Simulation summary

Q: What does DFT-PBEsol give for a sheet of HfPtS2Te2 (+2% uniaxial strain in its plane, at right angles to a shortest lattice vector) (remark: doubtful)?
A: The shortest Te–neighbor distance in the first coordination shell is 2.636 angstrom.

Q: What does DFT-PBE give for Ni3Pt3Si2 (space group Pmmm)?
A: The electronic density of states near the Fermi level (within about 0.2 eV) is 0.437 states/eV per atom.

Task: estimate the SCC-DFTB (tight binding) result for hcp Ag (space group P63/mmc) (-3% biaxial strain in the (0001) plane).
Answer: electronic density of states near the Fermi level (within about 0.2 eV) 0.335 states/eV per atom, Fermi-surface average of vF 11.84 10⁵ m/s, strain energy per atom 13.30 meV atom⁻¹ and mean biaxial stress (tension positive) -3.945 GPa

Q: What does DFT (LDA) give for LiC (space group Immm) (ε_biax = -1.5% in the (100) plane)?
A: The calculated lowest direct bandgap is 3.422 eV.

Q: What does optB86b-vdW give for Ta2SbAsS10 (space group Pm) (at 10 GPa)?
A: The electronic density of states near the Fermi level (within about 0.4 eV) is 0.279 states/eV per atom.

Q: What does r2SCAN+rVV10 give for ReTaS4 (space group P-6m2)?
A: The average volume per atom is 19 Å³ per atom.

Q: What does LDA (VWN) give for cubic ZrPbO3?
A: The calculated bandgap energy is 2.2 eV.

Task: estimate the DFT-PBE result for Pb2ZrTiO6 (space group P4mm).
Answer: calculated lowest direct bandgap 2.433 eV

Q: What does PET-MAD-S 1.6+D3(BJ) (machine-learned potential) give for ordered Sc0.8Al0.2N (space group I4/mmm) (remark: without LO-TO splitting)?
A: The maximum zone-center phonon frequency (no LO-TO splitting) is 783 1/cm.

Q: What does PET-MAD-S 1.6 (machine-learned potential) give for YInN2 (space group R-3m)?
A: The average volume per atom is 13 Å³ per atom.

Task: estimate the PET-OMat-S (machine-learned potential) result for SiVN2F2 (space group Pm) (remark: without LO-TO splitting).
Answer: maximum zone-center phonon frequency (no LO-TO splitting) 914 1/cm

Task: estimate the PBE+D3(BJ) result for WMoSe4 (space group P-6m2) (-0.75% biaxial strain in the (0001) plane).
Answer: lowest zone-center optical phonon frequency (negative if imaginary) 29.06 1/cm, average ε∞ 13.70 and direction-averaged n(0) 3.702